Simulation summary

- dissociation step *CHNH2 → *NH2 + *CH on the (110) facet of Mo: RPBE//rev-vdW-DF2 (remark: not checked against measurements) ΔE_r (each adsorbed species calculated separately) -1.33 eV
- bare W(110) surface, reaction MoCl5 → MoCl4* + Cl* at a full inhibitor layer of trimethylamine (bound by NMe3 → C3H8N* + ½ H2; 3.4 per nm²), less one molecule per cell,, 1.48 nm² periodic slab model: optB88-vdW//r²SCAN+rVV10 (remark: not checked against measurements; other bonds change too) final-state energy with products adsorbed, relative to reactants at infinite separation -5.36 eV
- surface reaction PF2O_ads → PF2_ads + O_ads on single-crystal Rh(211): rev-vdW-DF2 (remark: not checked against measurements) ΔE_r (each adsorbed species calculated separately) 0.32 eV
- the reaction AlHI2* → AlI2* + H* on Cu(111): RPBE//rev-vdW-DF2 (remark: this method puts whole depositions too far uphill) ΔE_r (each adsorbed species calculated separately) -0.18 eV
- dissociation of adsorbed CH2CH into CH2C* and H* on Al-terminated θ-CuAl2(001): optB88-vdW//rev-vdW-DF2 (remark: not checked against measurements) ΔE_r (each adsorbed species calculated separately) 0.83 eV
- the reaction CH2NH* → CH2* + NH* on Sc/Si-terminated ScSi(010) (axes c < a < b): optB88-vdW//rev-vdW-DF2 (remark: not checked against measurements; the program warned about an electronic state) ΔE_r (each adsorbed species calculated separately) 0.02 eV
- the reaction N2* → 2 N* on Ru(0001): RPBE//rev-vdW-DF2 (remark: not checked against measurements) ΔE_r (each adsorbed species calculated separately) -1.19 eV
- amorphous Y2O3, reaction Y-O + HF → Y-F + H-O of one molecule with one Y-O bond, at one 2.21 Å bond picked as typical, with the attacked Y bonded to 6 O, and the leaving O to 4 Y at angles of 94°, 106° and 132° to the bond: rev-vdW-DF2 on r²SCAN+rVV10 geometries (remark: the same calculation in r2SCAN+rVV10 missed its lab check on reaction energies; a learned potential made the glass; other bonds change too; the search is unsure in glasses with a metal; the molecule falls apart with no barrier; the attacked bond doesn't fully break) E(product) − E(empty glass) − E(free molecule) -0.91 eV
- (110)-oriented rutile TiO2 whose chlorinated surface holds 2.6 terminal and 2.6 bridging Cl ligands per square nanometre, etch step *TiCl2 + *O + HF(g) + HF(g) → *TiCl2-F + *O-H + HF(g) (HF splitting its H-F bond over TiCl2 and O, with a second HF as the proton's relay), site with one Ti initially coordinated to four O (1.83, 1.84, 1.96, 2.01 Å) and two Cl (2.47, 2.50 Å), 1.15 nm² surface cell: rev-vdW-DF2//r²SCAN+rVV10 (remark: not checked against measurements; includes the strain of a crowded layer; other bonds change too; sensitive to the slab's thickness; the product isn't quite the equation's) ΔE (separated reactants → separated products) -0.45 eV, reaction energy to the adsorbed products, referenced to the separated reactants, excluding desorption -1.34 eV, reaction energy of the product desorption step 0.89 eV
- amorphous SiO2 with 4.1 OH per nm², reaction OH* + BuPO3H2 → O2P(OH)Bu* + H2O (BuPO3H2 = butylphosphonic acid), 1.45 nm² cell: r²SCAN+rVV10 (remark: not checked against measurements; one patch of a glass that a learned potential made; the slab has a lower form) final-state energy with products adsorbed, relative to reactants at infinite separation -1.31 eV, reaction energy between isolated reactants and isolated products -0.85 eV, byproduct desorption energy, E_des 0.46 eV
- otherwise clean Si(001)-(2×1) surface, reaction GaCH3* → Ga* + CH3* (decomposition of an adsorbed fragment; the group's CH3 moves to a surface Si atom that is two bonds from its site) bridging the two atoms of one dimer (Si and Si), 2.36 nm² simulation cell: rev-vdW-DF2//r²SCAN+rVV10 (remark: not checked against measurements; the initial surface has a lower form; the surface rearranged as it relaxed) energy change of the reaction -1.32 eV
- amorphous HfO2 with 6.7 OH per nm², reaction O-H* + Hf(NMe2)4 → O-Hf(NMe2)3* + HNMe2 (Hf(NMe2)4 = tetrakis(dimethylamido)hafnium) at a full inhibitor layer of methoxytrimethylsilane (bound by SiMe3(OMe) + H* → SiC3H9* + CH4O; 2.5 per nm²), less one molecule per cell,, 1.19 nm² cell: r²SCAN+rVV10 (remark: not checked against measurements; one patch of a glass that a learned potential made) final-state energy with products adsorbed, relative to reactants at infinite separation -1.72 eV, reaction energy between isolated reactants and isolated products -1.46 eV
- ZnF2(110), ligand transfer F* + HCl → Cl* + HF, which hands Cl to a top Zn atom (originally bonded to 5 F), 1.65 nm² cell: HSE06-D3(BJ)//r²SCAN+rVV10 (remark: not checked against measurements) ΔE (separated reactants → separated products) -0.20 eV, reaction energy to the adsorbed products, referenced to the separated reactants, excluding desorption -0.89 eV, reaction energy of the product desorption step 0.69 eV, reaction energy with the surface in its lowest-energy configuration found, separated reactants to separated products -0.30 eV
- Al(111) with 0.9 H/nm² on the terrace, etch step *AlH + *H → AlH2(g) (the Al is an adatom, and takes H from the terrace), in-plane supercell area: 1.10 nm2: r²SCAN+rVV10 (remark: not checked against measurements; the initial surface has a lower form) ΔE_rxn (to adsorbed products) -0.63 eV
- bond scission in CH3NH* giving CH3* and NH* on C49-TiSi2(021) terminated by Si atoms (lattice constants a < c < b): optB88-vdW//rev-vdW-DF2 (remark: not checked against measurements) ΔE_r (each adsorbed species calculated separately) -0.65 eV
- reaction Ir(hfac)(CO)2* → Ir(hfac)(CO)* + CO* on Ir(211), hfac: hexafluoroacetylacetonate: optB88-vdW//rev-vdW-DF2 (remark: this method puts whole depositions too far uphill) ΔE_r (each adsorbed species calculated separately) -0.74 eV
- bare (100) surface of MgO, etch step *MgBr + HBr(g) → *MgBr-Br + H (on 1 O) (HBr splitting its H-Br bond; once the site has reacted with 1 HBr), lateral cell size: 1.41 nm²: r²SCAN+rVV10 (remark: not checked against measurements; other bonds change too; the product isn't quite the equation's) product energy relative to the separated reactants -1.22 eV
- splitting of SiH3SiHSiH3* into SiH3SiH* and SiH3* on the tetragonal MoSi2(112) surface with silicon as the outermost layer: RPBE//rev-vdW-DF2 (remark: not checked against measurements) ΔE_r (each adsorbed species calculated separately) -0.41 eV
- the reaction BHF* → BF* + H* on Pt(111): optB88-vdW//rev-vdW-DF2 (remark: not checked against measurements) ΔE_r (each adsorbed species calculated separately) -1.24 eV
- reaction Al(CH3)(Cp)* → Al(CH3)* + (Cp)* on Al-terminated RuAl(100): RPBE//rev-vdW-DF2 (remark: this method puts whole depositions too far uphill) ΔE_r (each adsorbed species calculated separately) 0.11 eV
- step in which adsorbed Al(CH3)2ClF and adsorbed IrF5 react to give adsorbed Ir(CH3)F5 and adsorbed Al(CH3)ClF on Al/Ir-terminated IrAl(110): rev-vdW-DF2 (remark: this method puts whole depositions too far uphill) ΔE_r (each adsorbed species calculated separately) 0.61 eV
- amorphous WO3 with 4.1 OH per nm² (a model of tungsten's native oxide), reaction [C4H9O3P]H* + MoCl5 → [C4H9O3P]MoCl4* + HCl at a full inhibitor layer of butylphosphonic acid (bound by BuPO3H2 + OH* → PC4H10O3* + H2O; 1.4 per nm²), 1.46 nm² cell: HSE06-D3(BJ)//r²SCAN+rVV10 (remark: not checked against measurements; a chelated product may be lower; one patch of a glass that a learned potential made) reaction energy between isolated reactants and isolated products 0.07 eV
- reaction RhF6* + Si* → RhF5* + SiF* on Si-terminated MnP-type RhSi(011) (axes b < a < c): r²SCAN+rVV10//rev-vdW-DF2 (remark: this method puts whole depositions too far uphill) ΔE_r (each adsorbed species calculated separately) -2.67 eV
- H atom transfer from adsorbed CH3NCH2 to the Si-terminated NiSi2(111) surface, leaving CH3NCH*: r²SCAN+rVV10//rev-vdW-DF2 (remark: not checked against measurements) ΔE_r (each adsorbed species calculated separately) 0.26 eV